{"formula": "HfS6Ti", "case": "sheet", "xc": "GGA-PBEsol", "me* [m0]": 0.53}
{"formula": "cubic CLa3Pb", "sg": "No. 221", "xc": "SCAN", "mean atomic volume [Å3/atom]": 28}